Simulation summary

At the HSE06 hybrid DFT level, the Be-Be pair (Be$_{\mathrm{B}}$–Be$_{\mathrm{B}}$) in boron nitride [F$\bar{4}$3m] (charge -1, spin 1/2, about C2v symmetry, nucleus: Be with 4 N at 1.63 to 1.69 Å, part of the defect, 1.69 Å from the atom with the most spin, mean of 2 alike) shows an isotropic hyperfine coupling constant for ⁹Be of 3.31 MHz, an axial hyperfine constant (A∥ − a$_{iso}$)/2 of the ⁹Be nucleus of -1.63 MHz, a quadrupole interaction constant eQV_zz/h for ⁹Be of 0.77 MHz, an asymmetry parameter η of 0.54, a spin density integrated over the atom's Voronoi cell of 0.026 electrons and a s-orbital spin population in the atom's PAW sphere of -0.002 electrons.

At the DD-PBE0 on HSE06 geometries level, the Be-Mn pair (Be$_{\mathrm{i}}$–Mn$_{\mathrm{Ga}}$) in alpha-gallium mononitride (charge +1, spin 5/2, about Cs symmetry, nucleus: Be with 3 N at 1.66 to 1.72 Å, 4 Ga at 2.27 to 2.61 Å and 1 Mn at 2.28 Å, part of the defect, 2.28 Å from the atom with the most spin) shows an isotropic hyperfine coupling constant for ⁹Be of 0.43 MHz, an axial hyperfine constant (A∥ − a$_{iso}$)/2 of the ⁹Be nucleus of -0.81 MHz, a quadrupole interaction constant eQV_zz/h for ⁹Be of 1.80 MHz and a spin density integrated over the atom's Voronoi cell of 0.025 electrons.

At the PBEsol on HSE06 geometries level, the Hf-Be pair (Hf$_{\mathrm{Ga}}$–Be$_{\mathrm{Ga}}$) in beta-gallium sesquioxide [C2/m] (charge +1, spin 1/2, on the Ga site with 4 O at a mean 1.84 Å and the Ga site with 6 O at a mean 2.00 Å, about C1 symmetry, nucleus: Be with 4 O at 1.60 to 1.87 Å, part of the defect, 1.87 Å from the atom with the most spin) shows an isotropic hyperfine coupling constant for ⁹Be of 2.59 MHz, an axial hyperfine constant (A∥ − a$_{iso}$)/2 of the ⁹Be nucleus of -0.77 MHz, a quadrupole interaction constant eQV_zz/h for ⁹Be of 0.80 MHz and a spin density integrated over the atom's Voronoi cell of -0.007 electrons.

According to HSE06 hybrid DFT, the S-Be pair (S$_{\mathrm{C}}$–Be$_{\mathrm{Si}}$) in 4H-carborundum (4H polytype, charge +1, spin 1/2, on the hexagonal site of Si and the quasi-cubic site of C, about C1 symmetry, nucleus: Be with 2 C at 1.77 Å and 1 S at 2.09 Å, part of the defect, 2.08 Å from the atom with the most spin) has an isotropic hyperfine coupling constant for ⁹Be of 2.71 MHz, an axial hyperfine constant (A∥ − a$_{iso}$)/2 of the ⁹Be nucleus of -1.99 MHz, a quadrupole interaction constant eQV_zz/h for ⁹Be of -1.68 MHz, an asymmetry parameter η of 0.47, a spin density integrated over the atom's Voronoi cell of 0.067 electrons and a s-orbital spin population in the atom's PAW sphere of -0.001 electrons.